Task: estimate the r2SCAN ΔSCF on r2SCAN+rVV10 geometries result for a C atom (bonded to O, and to Ru of the surface) of intact adsorbed CO on bare RuAl(110) surface (adsorbed at an areal density of 1.00/nm²) (remark: its lab check passed, but had no case like this).
Answer: C 1s core-level binding energy relative to E_F (calibrated against one experimental peak) 285.62 eV

Q: What does rev-vdW-DF2 give for substitutional Si at a site 3.0 Å below the Ru(10-10) surface?
A: The height of the silicon atom over the uppermost atoms of the pristine surface is -3.05 Å, the displacement Δr of Si from its nominal lattice site is 0.05 Å, the minimum Si–Ru interatomic distance is 2.64 Å, the Bader charge on Si is 0.45 e and the largest atomic displacement in the host lattice is 0.04 Å.

Q: What does LAK give for Re2P in Pnma (r2SCAN structure, axes b < a < c)?
A: The v_F (Fermi-surface average) is 5.20 ×10⁵ m/s.

Q: What does PBEsol ΔSCF on r2SCAN+rVV10 geometries give for a Ge atom (in GeH; bonded to H, and to 3 Ir of the surface) of reacted GeH4 (split into GeH (on Ir) and 3 × H (on Ir)) on clean Ir(111) (adsorbed at an areal density of 0.98/nm²) (remark: not checked against measurements; a 3p hole stands in for the 3d one; other products may be lower)?
A: The Ge 3d5/2 BE shift from Ge with 4 bonded H neighbors in GeH4 vapor (WF of the adsorbate-free surface added) is -1.78 eV.

Q: What does B2GP-PLYP-D3(BJ)//ωB97X-D3(BJ) give for the gas-phase dissociative electron attachment e⁻ + RuCpCl(CO) → RuCl(CO)⁻ + Cp (remark: not checked against measurements)?
A: The 0 K thermochemical threshold energy is 1.75 eV.

Task: estimate the DLPNO-CCSD(T)/CBS//B3LYP-D4 plus ωB97M-V/SMD solvation result for the solution-phase reaction H2O2 + GeH(OH)(GeH3)2 → H2O + GeH(OOH)(GeH3)2 (solvent: water) (un-ionized molecules at 1 M in pure water, without explicit solvation) (remark: checked against only a few measurements).
Answer: ΔG_rxn at 25 °C 1.9 kJ/mol

Q: What does DD-r2SCAN give for a nearest-neighbor N(O)–V(Al) pair in α-Al2O3 in R-3c (lowest-energy configuration for each charge state) (remark: its two charges lie on unlike sites or axes; not checked against measurements)?
A: The E(−3/−1) - E_VBM is 4.00 eV, the pressure derivative of the (-1/-3) level position above the valence-band maximum is 15 meV/GPa and the shift per unit pressure of the (-1/-3) trap depth measured from the conduction band edge, E_C − E_T is 35 meV/GPa.

Task: estimate the PBE0-D3(BJ)//ωB97X-D3(BJ) result for the gas-phase dissociative electron attachment e⁻ + BF3(NCMe) → BF3⁻ + MeCN (NCMe: acetonitrile) (remark: not checked against measurements).
Answer: 0 K thermochemical threshold energy 0.78 eV